Relaxed structures from a DFT study of P on C's site at the Si core of the 30° Shockley partial in SiC (F-43m)

They can include metastable forms and reference structures, such as a clean host or a free molecule. Learned potentials proposed many of the starting structures, and made any amorphous part.

The defect in the dipole's cell (C287PSi288, charge +1), relaxed in r2SCAN:
576
Lattice="16.4965 -15.1155 0.7512 15.6266 15.1155 -0.6638 0 0 12.3218" pbc="T T T"
C 9.608 7.219 -0.274
Si 20.337 5.349 -0.163
C 20.32 7.227 -0.17
Si 11.407 7.836 -0.191
Si 22.089 7.866 -0.226
C 11.424 9.732 -0.174
C 16.852 2.196 -0.053
Si 13.272 2.821 -0.091
Si 18.613 2.831 -0.077
C 13.224 4.706 -0.143
C 18.571 4.714 -0.121
Si 15.003 5.334 -0.121
C 14.987 7.222 -0.133
Si 16.767 7.849 -0.128
C 16.771 9.736 -0.105
Si 13.221 10.363 -0.112
Si 18.549 10.362 -0.123
C 18.57 12.247 -0.073
Si 11.667 0.298 0.041
Si 16.93 0.31 0.031
C 13.266 12.264 -0.044
Si 15.072 12.899 -0.022
C 9.974 -0.364 0.115
Si 9.988 -2.252 0.228
Si 20.623 -2.192 0.177
C 22.501 -5.358 0.317
C 24.279 -2.825 0.33
Si 8.251 -4.812 0.366
Si 24.285 -4.738 0.384
C 8.273 -2.993 0.36
C 6.461 -5.388 0.453
Si 4.708 -2.233 0.547
Si 26.118 -2.448 0.603
C 4.738 -0.338 0.657
Si 3.054 0.319 0.742
C 31.688 -0.319 0.841
P 26.245 -0.297 0.898
Si 29.943 0.331 0.895
C 3.239 2.21 0.912
Si 5.061 2.818 0.973
Si 26.527 2.903 1.142
C 5.098 4.71 1.057
C 26.547 4.769 1.169
Si 6.904 5.311 1.19
Si 8.707 7.854 1.242
C 7.37 -0.502 1.258
C 8.786 2.142 1.317
C 24.73 2.408 1.284
C 10.526 4.696 1.328
Si 22.989 5.401 1.291
C 22.981 7.263 1.297
Si 10.566 2.804 1.384
Si 21.265 2.85 1.408
C 15.903 4.709 1.427
C 21.235 4.731 1.37
Si 12.315 5.325 1.381
Si 17.676 5.339 1.418
C 12.306 7.217 1.364
C 17.657 7.223 1.407
Si 14.093 7.846 1.404
Si 19.431 7.851 1.38
C 14.106 9.74 1.428
C 19.43 9.731 1.399
Si 15.894 10.367 1.445
C 23.002 -0.318 1.513
C 14.18 2.192 1.473
C 19.513 2.204 1.47
Si 15.949 2.824 1.475
C 15.934 12.259 1.505
Si 17.724 12.894 1.494
C 12.524 -0.326 1.619
C 17.838 -0.32 1.584
Si 9.002 0.267 1.571
Si 14.277 0.308 1.583
Si 19.587 0.319 1.553
C 14.403 -12.891 1.69
Si 16.195 -12.266 1.67
C 16.234 -10.378 1.73
Si 18.022 -9.754 1.741
Si 16.218 -4.719 1.738
C 16.17 -2.835 1.688
Si 12.608 -2.21 1.706
Si 17.936 -2.204 1.684
Si 24.508 0.65 1.712
Si 12.695 -9.726 1.778
C 12.69 -7.851 1.797
C 18.031 -7.864 1.765
Si 14.466 -7.226 1.765
Si 19.818 -7.242 1.8
C 19.805 -5.351 1.781
C 14.445 -5.345 1.752
Si 10.886 -4.731 1.816
Si 21.588 -4.722 1.83
C 10.854 -2.852 1.78
C 21.547 -2.83 1.765
Si 7.359 -2.302 1.84
Si 23.32 -2.172 1.792
C 23.413 -7.894 1.919
Si 9.133 -7.24 1.897
C 9.123 -5.375 1.909
C 25.217 -5.347 1.964
Si 5.575 -4.761 2.009
C 5.589 -2.891 2.036
Si 27.034 -4.772 2.123
Si 5.801 0.273 2.113
C 27.068 -2.878 2.191
Si 28.887 -2.225 2.259
C 2.195 -0.326 2.275
Si 0.454 0.317 2.325
C 29.057 -0.319 2.429
C 5.991 2.152 2.504
Si 27.388 0.407 2.66
C 27.393 2.271 2.672
Si 25.66 5.4 2.736
Si 7.819 2.74 2.78
C 7.814 4.659 2.766
C 23.869 4.83 2.831
Si 9.608 5.311 2.841
C 9.609 7.219 2.809
Si 23.872 2.996 2.863
C 13.221 4.702 2.939
Si 20.339 5.353 2.918
C 14.988 7.221 2.947
C 20.323 7.232 2.91
Si 11.408 7.836 2.894
Si 22.091 7.874 2.855
C 11.427 9.731 2.918
C 11.483 2.181 2.967
C 16.855 2.196 3.026
C 22.158 2.23 2.955
Si 13.266 2.815 2.992
Si 18.615 2.832 3.004
C 18.573 4.715 2.958
Si 15.002 5.332 2.96
Si 16.769 7.85 2.952
C 16.778 9.739 2.974
Si 13.221 10.363 2.973
Si 18.559 10.367 2.956
C 13.261 12.26 3.041
C 18.602 12.258 3.005
C 15.188 -0.322 3.128
C 20.457 -0.313 3.133
Si 11.584 0.3 3.133
Si 16.939 0.311 3.112
Si 22.175 0.331 3.076
Si 15.065 12.894 3.061
C 17.064 -12.902 3.199
Si 18.862 -12.274 3.211
C 13.51 -2.84 3.245
Si 15.269 -2.206 3.216
C 9.791 -0.344 3.216
Si 13.552 -12.238 3.257
C 13.573 -10.36 3.304
C 18.907 -10.383 3.283
Si 20.704 -9.765 3.338
Si 15.354 -9.739 3.28
C 15.356 -7.856 3.302
Si 11.803 -7.227 3.35
Si 17.137 -7.232 3.301
C 11.785 -5.354 3.341
C 17.118 -5.346 3.288
Si 13.551 -4.72 3.293
Si 18.897 -4.722 3.305
C 18.847 -2.835 3.25
Si 9.943 -2.219 3.313
Si 20.617 -2.2 3.268
C 10.032 -7.857 3.41
C 20.721 -7.867 3.354
Si 22.516 -7.245 3.431
C 22.52 -5.332 3.397
C 24.326 -2.746 3.409
C 6.454 -5.37 3.534
Si 8.216 -4.731 3.453
Si 24.315 -4.686 3.466
C 8.179 -2.816 3.452
Si 4.77 -2.242 3.622
Si 26.171 -2.191 3.724
C 4.952 -0.349 3.712
Si 3.155 0.303 3.804
C 31.674 -0.325 3.931
Si 29.942 0.322 3.998
Si 24.746 0.551 4.019
C 3.265 2.198 3.985
Si 5.077 2.809 4.046
C 26.398 -0.301 4.069
C 5.106 4.708 4.13
Si 26.534 2.934 4.246
C 26.549 4.79 4.258
Si 6.908 5.314 4.266
Si 8.709 7.866 4.319
C 8.752 2.124 4.416
C 24.778 2.369 4.366
C 10.519 4.687 4.411
Si 22.983 5.411 4.388
C 12.306 7.212 4.445
C 22.978 7.27 4.382
Si 10.553 2.791 4.471
Si 21.258 2.854 4.499
C 15.904 4.708 4.507
C 21.23 4.735 4.452
Si 12.313 5.32 4.463
Si 17.676 5.339 4.498
C 17.657 7.222 4.488
Si 14.094 7.844 4.484
Si 19.43 7.85 4.462
C 14.109 9.736 4.507
C 19.428 9.729 4.483
Si 15.897 10.365 4.524
C 23.178 -0.272 4.618
Si 14.282 0.307 4.645
C 14.183 2.192 4.551
C 19.507 2.206 4.552
Si 15.951 2.823 4.554
C 15.939 12.257 4.579
Si 17.728 12.895 4.565
C 12.531 -0.329 4.667
C 17.826 -0.319 4.674
Si 19.57 0.321 4.653
C 14.405 -12.896 4.775
Si 16.192 -12.264 4.753
C 16.233 -10.376 4.811
Si 18.021 -9.749 4.823
C 18.033 -7.86 4.845
Si 14.467 -7.225 4.848
C 14.445 -5.344 4.836
Si 16.217 -4.718 4.821
C 10.855 -2.857 4.835
C 16.168 -2.835 4.772
C 21.569 -2.81 4.844
Si 12.608 -2.213 4.773
Si 17.933 -2.204 4.768
Si 8.93 0.26 4.823
Si 12.696 -9.721 4.864
C 12.692 -7.847 4.881
Si 19.821 -7.236 4.881
C 19.813 -5.342 4.861
Si 10.887 -4.734 4.883
Si 21.601 -4.708 4.91
Si 23.355 -2.144 4.878
C 23.417 -7.888 4.997
Si 9.133 -7.241 4.96
C 9.124 -5.378 4.955
C 25.219 -5.332 5.042
Si 5.572 -4.766 5.101
C 5.577 -2.9 5.149
Si 7.337 -2.295 5.102
Si 27.025 -4.735 5.193
C 27.062 -2.834 5.269
Si 28.881 -2.212 5.344
C 2.213 -0.324 5.319
Si 0.467 0.317 5.382
Si 5.725 0.291 5.365
C 29.008 -0.311 5.511
Si 27.252 0.346 5.619
C 5.959 2.178 5.602
C 7.342 -0.49 5.682
C 27.382 2.239 5.738
C 7.809 4.67 5.847
Si 25.651 5.404 5.818
Si 7.8 2.756 5.871
Si 23.886 2.926 5.916
C 23.875 4.793 5.901
Si 9.606 5.316 5.921
C 9.61 7.225 5.886
Si 22.087 7.868 5.938
C 11.5 2.182 6.044
C 22.156 2.231 6.028
C 13.225 4.704 6.018
C 18.57 4.715 6.041
Si 15.004 5.333 6.039
Si 20.336 5.351 6.001
C 14.988 7.22 6.027
C 20.319 7.228 5.992
Si 11.407 7.845 5.968
Si 16.768 7.848 6.032
C 11.427 9.743 5.985
Si 13.223 10.366 6.047
Si 18.55 10.361 6.037
Si 22.242 0.348 6.123
C 16.851 2.196 6.109
Si 13.273 2.82 6.07
Si 18.612 2.833 6.088
C 16.773 9.735 6.055
C 18.571 12.246 6.087
C 13.273 12.26 6.114
Si 15.075 12.896 6.136
C 15.171 -0.321 6.213
C 20.494 -0.304 6.19
Si 11.667 0.298 6.201
Si 16.928 0.311 6.196
C 17.071 -12.903 6.273
Si 13.536 -12.257 6.337
Si 18.868 -12.274 6.285
C 13.499 -2.835 6.327
C 18.854 -2.831 6.328
Si 15.262 -2.205 6.298
Si 20.626 -2.189 6.342
C 9.975 -0.364 6.276
C 13.569 -10.371 6.385
C 18.91 -10.383 6.357
Si 20.707 -9.768 6.414
Si 15.351 -9.744 6.362
C 15.356 -7.859 6.382
C 20.723 -7.869 6.433
Si 11.797 -7.224 6.431
Si 17.137 -7.233 6.382
C 11.775 -5.347 6.423
C 17.121 -5.346 6.368
Si 13.546 -4.718 6.375
Si 18.901 -4.718 6.384
Si 9.988 -2.251 6.389
C 10.02 -7.843 6.493
Si 22.517 -7.245 6.51
C 22.52 -5.334 6.478
Si 8.251 -4.811 6.527
Si 24.314 -4.686 6.546
C 8.273 -2.993 6.521
C 24.32 -2.761 6.492
C 6.461 -5.386 6.616
Si 4.709 -2.233 6.707
Si 26.148 -2.177 6.801
C 4.742 -0.338 6.817
Si 3.059 0.319 6.902
C 31.694 -0.322 6.997
Si 29.945 0.321 7.046
C 26.297 -0.283 7.103
C 3.242 2.211 7.072
Si 5.063 2.82 7.134
C 5.101 4.713 7.218
Si 26.523 2.908 7.3
C 26.544 4.775 7.331
Si 6.906 5.315 7.35
C 7.37 -0.502 7.419
C 24.752 2.355 7.428
Si 8.709 7.865 7.399
C 8.786 2.143 7.477
Si 10.567 2.805 7.544
C 10.527 4.696 7.487
C 21.233 4.732 7.532
Si 12.316 5.325 7.539
Si 22.988 5.398 7.457
C 12.308 7.216 7.52
C 22.98 7.263 7.461
Si 19.43 7.852 7.542
C 14.18 2.192 7.634
C 19.513 2.206 7.632
Si 15.949 2.824 7.636
Si 21.266 2.851 7.572
C 15.902 4.709 7.589
Si 17.675 5.34 7.58
C 17.657 7.223 7.569
Si 14.094 7.846 7.563
C 14.108 9.738 7.587
C 19.43 9.732 7.56
Si 15.896 10.366 7.605
C 17.841 -0.318 7.748
C 23.086 -0.308 7.661
Si 9.002 0.267 7.731
Si 14.276 0.308 7.745
Si 19.593 0.321 7.719
C 15.937 12.257 7.664
Si 17.726 12.893 7.654
C 14.41 -12.9 7.849
Si 16.195 -12.268 7.829
C 16.171 -2.834 7.849
Si 17.938 -2.203 7.846
C 12.523 -0.326 7.78
Si 24.722 0.535 7.756
C 16.234 -10.379 7.89
Si 18.022 -9.753 7.902
Si 12.691 -9.729 7.94
C 18.033 -7.863 7.925
Si 14.465 -7.227 7.926
C 14.445 -5.346 7.913
C 19.81 -5.347 7.941
Si 16.218 -4.718 7.899
C 10.854 -2.851 7.941
C 21.556 -2.824 7.925
Si 12.607 -2.21 7.867
Si 23.331 -2.16 7.944
C 12.69 -7.852 7.958
Si 19.82 -7.239 7.96
Si 10.886 -4.731 7.977
Si 21.596 -4.715 7.989
Si 7.359 -2.302 8.001
C 23.416 -7.888 8.079
Si 9.131 -7.237 8.059
C 9.122 -5.373 8.071
C 25.221 -5.335 8.121
Si 5.574 -4.76 8.171
C 5.589 -2.89 8.198
Si 27.028 -4.738 8.261
C 27.072 -2.84 8.331
Si 5.802 0.273 8.274
Si 28.891 -2.219 8.41
C 2.201 -0.327 8.432
Si 0.461 0.317 8.477
C 29.044 -0.32 8.559
Si 27.311 0.329 8.614
C 5.991 2.152 8.664
C 27.385 2.231 8.801
Si 7.818 2.74 8.941
C 7.814 4.659 8.926
Si 25.656 5.4 8.891
Si 23.888 2.954 8.997
C 23.875 4.805 8.982
Si 9.608 5.311 9
C 9.609 7.218 8.965
Si 11.407 7.835 9.044
Si 22.091 7.874 9.016
C 11.483 2.181 9.127
C 22.164 2.225 9.112
C 13.22 4.702 9.099
C 18.572 4.716 9.12
Si 15.002 5.333 9.121
Si 20.338 5.353 9.079
C 14.987 7.222 9.108
C 20.322 7.233 9.071
Si 16.768 7.851 9.113
C 11.427 9.729 9.056
C 16.777 9.74 9.136
Si 13.221 10.362 9.127
Si 18.559 10.367 9.118
Si 22.221 0.332 9.211
C 16.854 2.197 9.187
Si 13.265 2.815 9.152
Si 18.614 2.833 9.165
C 13.263 12.259 9.196
C 18.601 12.259 9.167
Si 15.067 12.893 9.217
C 15.188 -0.322 9.289
C 20.485 -0.31 9.285
Si 11.584 0.3 9.294
Si 16.938 0.312 9.272
C 17.068 -12.903 9.357
Si 13.538 -12.257 9.406
Si 18.864 -12.274 9.37
C 18.908 -10.383 9.443
Si 15.351 -9.744 9.44
C 17.119 -5.347 9.448
C 13.509 -2.84 9.406
C 18.851 -2.833 9.41
Si 15.269 -2.206 9.377
Si 20.623 -2.196 9.425
C 9.79 -0.344 9.377
C 13.569 -10.371 9.463
Si 20.705 -9.765 9.498
C 15.355 -7.858 9.462
C 20.722 -7.867 9.515
Si 11.801 -7.228 9.51
Si 17.136 -7.233 9.461
C 11.784 -5.354 9.501
Si 13.551 -4.721 9.454
Si 18.899 -4.721 9.464
Si 9.943 -2.219 9.474
C 10.029 -7.856 9.57
Si 22.516 -7.245 9.591
C 22.521 -5.333 9.558
Si 8.216 -4.731 9.614
Si 24.317 -4.689 9.623
C 8.178 -2.815 9.613
C 24.335 -2.753 9.567
C 6.453 -5.369 9.696
Si 4.769 -2.242 9.784
Si 26.184 -2.201 9.863
C 4.951 -0.349 9.874
Si 3.153 0.303 9.965
C 26.442 -0.321 10.138
C 31.681 -0.326 10.077
Si 29.952 0.322 10.115
Si 24.78 0.53 10.119
C 3.263 2.197 10.146
Si 5.076 2.807 10.207
C 5.104 4.705 10.291
Si 26.536 2.933 10.365
C 26.55 4.789 10.408
Si 6.906 5.309 10.426
C 24.789 2.345 10.516
Si 22.987 5.401 10.537
C 22.98 7.264 10.538
Si 8.706 7.852 10.478
C 8.751 2.124 10.577
Si 10.553 2.79 10.632
Si 21.261 2.851 10.65
C 10.518 4.687 10.571
C 21.232 4.732 10.61
Si 12.311 5.321 10.622
C 12.303 7.214 10.602
C 17.656 7.222 10.649
Si 14.092 7.844 10.644
Si 19.43 7.85 10.623
C 19.427 9.729 10.644
C 14.182 2.192 10.712
C 19.509 2.205 10.71
Si 15.95 2.824 10.715
C 15.903 4.709 10.668
Si 17.675 5.339 10.659
C 14.106 9.738 10.668
Si 15.894 10.367 10.685
C 15.936 12.259 10.741
Si 17.727 12.895 10.727
C 12.531 -0.329 10.827
C 17.83 -0.319 10.828
C 23.206 -0.28 10.773
Si 14.281 0.307 10.805
Si 19.577 0.32 10.801
C 14.407 -12.898 10.926
Si 16.193 -12.265 10.908
C 16.169 -2.835 10.932
Si 12.608 -2.213 10.934
Si 17.935 -2.204 10.927
C 16.233 -10.377 10.97
Si 18.02 -9.75 10.982
Si 12.697 -9.721 11.018
C 18.031 -7.861 11.005
C 12.692 -7.847 11.04
Si 14.467 -7.225 11.007
Si 19.82 -7.239 11.041
C 14.445 -5.344 10.996
C 19.811 -5.345 11.021
Si 10.887 -4.735 11.043
Si 16.218 -4.718 10.981
C 10.855 -2.857 10.996
C 21.569 -2.815 11.003
Si 23.353 -2.156 11.024
Si 8.929 0.259 10.983
Si 9.133 -7.243 11.12
C 9.124 -5.379 11.116
Si 21.597 -4.714 11.068
C 23.413 -7.896 11.157
C 25.215 -5.351 11.202
Si 5.571 -4.766 11.262
Si 27.031 -4.779 11.333
C 5.576 -2.9 11.31
Si 7.336 -2.295 11.263
C 27.071 -2.89 11.398
Si 28.887 -2.224 11.497
C 2.207 -0.324 11.481
Si 0.461 0.317 11.54
Si 5.723 0.29 11.527
Si 27.39 0.426 11.542
C 29.059 -0.32 11.647
C 7.341 -0.49 11.843
C 5.957 2.176 11.763
C 27.402 2.271 11.866
Si 7.799 2.754 12.032
C 7.808 4.667 12.009
Si 25.654 5.399 11.973
Si 23.885 2.926 12.058
C 23.877 4.791 12.054
Si 9.605 5.312 12.083
C 11.5 2.182 12.206
C 22.157 2.227 12.183
C 20.486 -0.307 12.34
Si 22.229 0.344 12.261
C 17.066 -12.903 12.433
Si 18.865 -12.276 12.446
C 15.171 -0.321 12.372
Si 13.555 -12.237 12.488
C 13.576 -10.36 12.543
C 18.907 -10.387 12.518
Si 15.356 -9.739 12.521
C 15.358 -7.855 12.542
Si 17.138 -7.232 12.543
C 17.12 -5.346 12.528
Si 13.546 -4.718 12.535
Si 18.899 -4.72 12.544
C 13.499 -2.836 12.487
C 18.853 -2.833 12.488
Si 15.262 -2.205 12.458
Si 20.703 -9.774 12.575
C 20.716 -7.878 12.594
Si 11.797 -7.225 12.591
C 11.775 -5.348 12.583
C 10.022 -7.847 12.653
Si 22.507 -7.262 12.671
